First-principles data

| crystal | symmetry | system | theory | ΔE relative to the Cmmm ordered structure (33% unlike pairs) [meV/atom] |
|---|---|---|---|---|
| Cs$_3$RbCl$_4$ | Cmmm | Cmmm order with 42% unlike pairs | PBE | 0.639 |